{"compound": "Cd2Sn2As3P", "space_group": "No. 42", "method": "MS-PBEl", "ΔHf [eV/atom]": -0.09}
{"compound": "La5In3", "space_group": "I4/mcm", "method": "PET-OMat-S (machine-learned potential)", "ΔHf [eV/atom]": -0.43}
{"compound": "Zr2NiIr3", "space_group": "R-3m", "method": "PET-OMat-S (machine-learned potential)", "ΔHf [eV/atom]": -0.69}
{"compound": "ScCu5", "space_group": "No. 216", "method": "MS2", "remark": "doubtful: it includes the strain energy of another functional's geometry", "ΔHf [eV/atom]": -0.16}
{"compound": "TiMoS2Se2", "space_group": "Pm", "method": "rVV10", "ΔHf [eV/atom]": -0.93}
{"compound": "Zr2Ge", "space_group": "P-62m", "method": "PBEsol", "ΔHf [eV/atom]": -0.77}
{"compound": "Fe7Co5PdNi", "space_group": "P4mm", "method": "PBEsol", "ΔHf [eV/atom]": 0.01}
{"compound": "Pt2CoRu5Al8", "space_group": "No. 139", "method": "PBEsol", "ΔHf [eV/atom]": -0.77}